Simulation summary

Y3IrZn2 (P4/mmm) by MS-B86bl → E_f -0.5 eV atom⁻¹
MnPt2Pd8 (C2/m), spins ferromagnetic by r2SCAN meta-GGA (remark: doubtful) → mean atomic volume 15 Å³/atom
AgCuCl6 (R-3) by MS2 → calculated Eg 0.0 eV
FeCo₂PtN (P4/mmm), -1% biaxial strain parallel to (001) by DFT (PBEsol) → calculated Eg 0.0 eV
C₁₁H₁₇NO₃ (P1), -0.75% strain applied along the [001] axis by HSE06+D3(BJ) → calculated Eg 5.7 eV
Y₄CuZn (P4/mmm), cell parameters taken from Y₄AgZn by vdW-DF-C09 → DOS within ~0.2 eV of EF 1.388 states/eV per atom
ordered TiGe₀.₄Si₀.₆ (P2/m), at 3 GPa by DFT (PBEsol) → mean atomic volume 14 Å³/atom
TiAuB (P3̄m1) by MACE-MPA-0 (machine-learned potential) → elastic stiffness constant C44 10.84 GPa, Poisson's ratio (Voigt–Reuss–Hill average) 0.322